DFT results

We ran r²SCAN+U+rVV10 on As2 F12 Ni1 [No. 2] and found that its Ni 3d PDOS per atom integrated over occupied states is 8.1, its occupied Ni 3d band centre relative to the VBM is -1.44 eV, its As 4s PDOS per atom integrated over occupied states is 0.6, its occupied As 4s band centre relative to the VBM is -9.02 eV, its As 4p PDOS per atom integrated over occupied states is 0.9 and its occupied As 4p band centre relative to the VBM is -5.12 eV.

When Ba2Ag2SbP [P-6m2] is calculated with r²SCAN+rVV10, the Ba 5p PDOS per atom integrated over occupied states is 6.0, the occupied Ba 5p band centre relative to the VBM is -14.07 eV, the Ag 4d PDOS per atom integrated over occupied states is 9.9, the occupied Ag 4d band centre relative to the VBM is -5.37 eV, the Sb 5s PDOS per atom integrated over occupied states is 1.7 and the occupied Sb 5s band centre relative to the VBM is -9.56 eV.

When As1 Pd1 Se1 [No. 198] is calculated with DFT-r2SCAN, the Pd 4d PDOS per atom integrated over occupied states is 9.0, the DOS-weighted average of E − E_F over occupied Pd 4d states is -3.76 eV, the As 4s PDOS per atom integrated over occupied states is 1.8, the DOS-weighted average of E − E_F over occupied As 4s states is -11.06 eV, the As 4p PDOS per atom integrated over occupied states is 3.2 and the DOS-weighted average of E − E_F over occupied As 4p states is -3.97 eV.

We ran DFT-r2SCAN on Fe1 Ni1 Sc1 Si2 [No. 119] and found that its Sc 3d PDOS per atom integrated over occupied states is 1.9, its DOS-weighted average of E − E_F over occupied Sc 3d states is -2.21 eV, its Fe 3d PDOS per atom integrated over occupied states is 7.0, its DOS-weighted average of E − E_F over occupied Fe 3d states is -1.97 eV, its Ni 3d PDOS per atom integrated over occupied states is 8.9 and its DOS-weighted average of E − E_F over occupied Ni 3d states is -2.52 eV.

We ran r²SCAN+rVV10 on Np(PO4)F2 [Pmmn] and found that its O 2p PDOS per atom integrated over occupied states is 4.8, its occupied O 2p band centre relative to the VBM is -3.77 eV, its F 2p PDOS per atom integrated over occupied states is 5.3 and its occupied F 2p band centre relative to the VBM is -4.16 eV.

We ran DFT-r2SCAN on Fe1 Si3 Tm3 [No. 12] and found that its Tm 5d PDOS per atom integrated over occupied states is 2.2, its DOS-weighted average of E − E_F over occupied Tm 5d states is -2.32 eV, its Fe 3d PDOS per atom integrated over occupied states is 6.8, its DOS-weighted average of E − E_F over occupied Fe 3d states is -2.27 eV, its Si 3p PDOS per atom integrated over occupied states is 3.0 and its DOS-weighted average of E − E_F over occupied Si 3p states is -2.94 eV.

When Fe4 W1 Zn1 [No. 216] is calculated with DFT-r2SCAN, the W 5d PDOS per atom integrated over occupied states is 5.2, the DOS-weighted average of E − E_F over occupied W 5d states is -2.99 eV, the Fe 3d PDOS per atom integrated over occupied states is 6.8, the DOS-weighted average of E − E_F over occupied Fe 3d states is -2.69 eV, the Zn 3d PDOS per atom integrated over occupied states is 9.9 and the DOS-weighted average of E − E_F over occupied Zn 3d states is -7.46 eV.

We ran DFT-r2SCAN on Ni3 Ru1 Si2 [No. 26] and found that its Ni 3d PDOS per atom integrated over occupied states is 8.9, its DOS-weighted average of E − E_F over occupied Ni 3d states is -2.17 eV, its Ru 4d PDOS per atom integrated over occupied states is 7.5, its DOS-weighted average of E − E_F over occupied Ru 4d states is -2.81 eV, its Si 3p PDOS per atom integrated over occupied states is 2.9 and its DOS-weighted average of E − E_F over occupied Si 3p states is -4.61 eV.

We ran DFT-r2SCAN on AgZn3Al3 [P63/m] and found that its Ag 4d PDOS per atom integrated over occupied states is 9.8, its DOS-weighted average of E − E_F over occupied Ag 4d states is -5.90 eV, its Zn 3d PDOS per atom integrated over occupied states is 10, its DOS-weighted average of E − E_F over occupied Zn 3d states is -8.05 eV, its Al 3p PDOS per atom integrated over occupied states is 2.6 and its DOS-weighted average of E − E_F over occupied Al 3p states is -4.60 eV.

We ran r²SCAN+U on barium manganese tetrafluoride (BaMnF4) [No. 141] and found that its Ba 5p PDOS per atom integrated over occupied states is 5.9, its occupied Ba 5p band centre relative to the VBM is -10.27 eV, its Mn 3d PDOS per atom integrated over occupied states is 5.2, its occupied Mn 3d band centre relative to the VBM is -1.55 eV, its F 2p PDOS per atom integrated over occupied states is 5.8 and its occupied F 2p band centre relative to the VBM is -3.34 eV.

We ran DFT-r2SCAN on Al1 Cu3 Pt12 [No. 123] and found that its Pt 5d PDOS per atom integrated over occupied states is 9.0, its DOS-weighted average of E − E_F over occupied Pt 5d states is -3.51 eV, its Cu 3d PDOS per atom integrated over occupied states is 9.7, its DOS-weighted average of E − E_F over occupied Cu 3d states is -2.36 eV, its Al 3p PDOS per atom integrated over occupied states is 2.1 and its DOS-weighted average of E − E_F over occupied Al 3p states is -5.17 eV.

We ran r²SCAN+rVV10 on C10H19N2O5P [No. 2] and found that its C 2p PDOS per atom integrated over occupied states is 2.8, its occupied C 2p band centre relative to the VBM is -4.05 eV, its H 1s PDOS per atom integrated over occupied states is 0.7, its occupied H 1s band centre relative to the VBM is -5.40 eV, its P 3p PDOS per atom integrated over occupied states is 1.1 and its occupied P 3p band centre relative to the VBM is -5.09 eV.